Simulation summary

Compound & Symmetry & Case & Theory & V/N [A^3/atom] \\
\hline
MoIr5 & Cmmm, no. 65 & at 12 GPa & PET-OMat-S (machine-learned potential) & 14 \\